Calculated properties

VN (vanadium(III) nitride) (No. 187), molybdenum interstitial migration by r²SCAN (remark: not checked against measurements) -> energy of the true interstitial above the lowest form, where it takes a host atom's site 1.60 eV